Computed values

[r²SCAN ΔSCF] amorphous In2O3, metal with a share of the trapped electrons at an O vacancy holding one H (charge -1; with two electrons trapped on metals) (remark: not checked against measurements; a learned potential made the glass; most sites may ionize in a larger cell; some sites aren't minima in HSE06; some sites include a lasting rearrangement of the glass; most sites are probably less stable than at charge +1): 1σ of the In 3d CLS (N = 17 sites with In as that atom) = 0.22 eV
[LAK ΔSCF on r²SCAN geometries] amorphous In-Zn oxide (In:Zn = 1:2), metal with a share of the trapped electrons at an O vacancy holding one H (charge -1; with two electrons trapped on metals) (remark: not checked against measurements; a learned potential made the glass; most sites may ionize in a larger cell; some sites include a lasting rearrangement of the glass; most sites are probably less stable than at charge +1): 1σ of the In 3d CLS (N = 21 sites with In as that atom) = 0.25 eV, 1σ of the Zn 2p CLS (N = 19 sites with Zn as that atom) = 0.32 eV